| Crystal | Symmetry | Functional | Compression modulus [GPa] |
|---|---|---|---|
| LiCN | Pmmn | LDA | 40 |
| HfPt7 | Fm-3m | GFN1-xTB (tight binding) | 149 |